DFT results

Within DFT (r2SCAN), Ar<sub>i</sub> in Y<sub>3</sub>Al<sub>5</sub>O<sub>12</sub> garnet (remark: the guest may have taken a host atom's site) is found to have a nearest-neighbour distance d<sub>NN</sub> of Ar (neighbour: Al), charge +2 of 2.50 angstrom.